| Compound | Space group | System | Method | Remark | Result |
|---|---|---|---|---|---|
| MoSTe | R3m | at 1 GPa | LDA | doubtful: the gap is so narrow that the bands may be inverted | electron band mass 0.56 m_0 |
| Ge<sub>3</sub>N<sub>4</sub> | I-43d | - | LDA | - | average volume per atom 10.9 Å3/atom |